First-principles data

Within r2SCAN with HSE06 band edges, the point defect Zn_i in MgAl2O4 spinel in Fd-3m, No. 227 (remark: a lower state may be missing; a charge may not be stable; a further charge may be stable) is found to have a lowest stable charge of -2 e.